formula & symmetry & system & functional & remark & result \\
\hline
rhombohedral Cu₂TeI₆ & R3̄, #148 & - & rVV10 & - & elastic constant C13 11.64 GPa; elastic constant C33 23.96 GPa; elastic constant C44 5.53 GPa; Poisson's ratio (Hill average) 0.320 \\
tetragonal BaSr₂AlO₄F & I4/mcm, #140 & - & GGA-PBEsol & - & theoretical band gap 4.5 eV \\
hexagonal W₂TiSe₆ & P6̄m2, #187 & fixed W₂TiS₆ cell & rVV10 & - & density of states within about 0.2 eV of the Fermi level 0.198 states/eV per atom \\
monoclinic FrAg₂CuTe₂ & C2/m, #12 & - & r²SCAN & doubtful: it relaxed to a cell whose proportions differ from the given one's by over 8% & transverse speed of sound in a polycrystal 1.065 km/s; elastic Debye temperature 104.5 K \\